At the binary-encounter-Bethe (BEB) theory on Hartree-Fock orbitals with an ωB97M-V threshold level, gaseous CrI2 (name: chromium diiodide) (remark: not checked against measurements; its ionization threshold is unsure; Hartree-Fock's electronic state may differ from DFT's) shows an electron-impact ionization rate constant (Maxwellian EEDF, Te = 2 eV) of 7.5e-16 m³/s, an electron-impact ionization rate constant (Maxwellian EEDF, Te = 3 eV) of 5.4e-15 m³/s, an electron-impact ionization rate constant (Maxwellian EEDF, Te = 5 eV) of 3e-14 m³/s and an electron-impact ionization rate constant (Maxwellian EEDF, Te = 10 eV) of 1.3e-13 m³/s.

At the binary-encounter-Bethe (BEB) theory on Hartree-Fock orbitals with an ωB97M-V threshold level, gaseous SiEt(OMe)2 (name: ethyldimethoxosilicon) (remark: not checked against measurements) shows an electron-impact ionization rate constant (Maxwellian EEDF, Te = 2 eV) of 6e-16 m³/s, an electron-impact ionization rate constant (Maxwellian EEDF, Te = 3 eV) of 3.5e-15 m³/s, an electron-impact ionization rate constant (Maxwellian EEDF, Te = 5 eV) of 2.1e-14 m³/s and an electron-impact ionization rate constant (Maxwellian EEDF, Te = 10 eV) of 1.1e-13 m³/s.

According to binary-encounter-Bethe (BEB) theory on Hartree-Fock orbitals with an ωB97M-V threshold, gaseous triaz (name: the neutral radical of the 1,3-diisopropyltriazenido ligand) (remark: not checked against measurements) has an electron-impact ionization rate constant (Maxwellian EEDF, Te = 2 eV) of 4.4e-16 m³/s, an electron-impact ionization rate constant (Maxwellian EEDF, Te = 3 eV) of 3.3e-15 m³/s, an electron-impact ionization rate constant (Maxwellian EEDF, Te = 5 eV) of 2.2e-14 m³/s and an electron-impact ionization rate constant (Maxwellian EEDF, Te = 10 eV) of 1.3e-13 m³/s.

At the binary-encounter-Bethe (BEB) theory on Hartree-Fock orbitals with an ωB97M-V threshold level, gaseous AlCl2(NHMe) (name: dichloro(methylamido)aluminium) (remark: not checked against measurements) shows an electron-impact ionization rate constant (Maxwellian EEDF, Te = 2 eV) of 2.6e-16 m³/s, an electron-impact ionization rate constant (Maxwellian EEDF, Te = 3 eV) of 2.3e-15 m³/s, an electron-impact ionization rate constant (Maxwellian EEDF, Te = 5 eV) of 1.7e-14 m³/s and an electron-impact ionization rate constant (Maxwellian EEDF, Te = 10 eV) of 9.2e-14 m³/s.

According to binary-encounter-Bethe (BEB) theory on Hartree-Fock orbitals with an ωB97M-V threshold, gaseous MoMe6 (name: hexamethylmolybdenum) (remark: not checked against measurements; Hartree-Fock's electronic state may differ from DFT's) has an electron-impact ionization rate constant (Maxwellian EEDF, Te = 2 eV) of 5.8e-16 m³/s, an electron-impact ionization rate constant (Maxwellian EEDF, Te = 3 eV) of 4.7e-15 m³/s, an electron-impact ionization rate constant (Maxwellian EEDF, Te = 5 eV) of 3.1e-14 m³/s and an electron-impact ionization rate constant (Maxwellian EEDF, Te = 10 eV) of 1.6e-13 m³/s.

According to binary-encounter-Bethe (BEB) theory on Hartree-Fock orbitals with an ωB97M-V threshold, gaseous SnCl3(acac) (name: (acetylacetonato)trichlorotin) (remark: not checked against measurements) has an electron-impact ionization rate constant (Maxwellian EEDF, Te = 2 eV) of 3.8e-16 m³/s, an electron-impact ionization rate constant (Maxwellian EEDF, Te = 3 eV) of 3.6e-15 m³/s, an electron-impact ionization rate constant (Maxwellian EEDF, Te = 5 eV) of 2.7e-14 m³/s and an electron-impact ionization rate constant (Maxwellian EEDF, Te = 10 eV) of 1.6e-13 m³/s.

According to binary-encounter-Bethe (BEB) theory on Hartree-Fock orbitals with an ωB97M-V threshold, gaseous CCl2I2 (name: dichlorodiiodomethane) (remark: not checked against measurements) has an electron-impact ionization rate constant (Maxwellian EEDF, Te = 2 eV) of 6.5e-16 m³/s, an electron-impact ionization rate constant (Maxwellian EEDF, Te = 3 eV) of 5e-15 m³/s, an electron-impact ionization rate constant (Maxwellian EEDF, Te = 5 eV) of 3e-14 m³/s and an electron-impact ionization rate constant (Maxwellian EEDF, Te = 10 eV) of 1.4e-13 m³/s.

At the binary-encounter-Bethe (BEB) theory on Hartree-Fock orbitals with an ωB97M-V threshold level, gaseous AsO2Cl (name: chlorodioxoarsenic) (remark: not checked against measurements) shows an electron-impact ionization rate constant (Maxwellian EEDF, Te = 2 eV) of 5.2e-17 m³/s, an electron-impact ionization rate constant (Maxwellian EEDF, Te = 3 eV) of 6.8e-16 m³/s, an electron-impact ionization rate constant (Maxwellian EEDF, Te = 5 eV) of 6.4e-15 m³/s and an electron-impact ionization rate constant (Maxwellian EEDF, Te = 10 eV) of 4.3e-14 m³/s.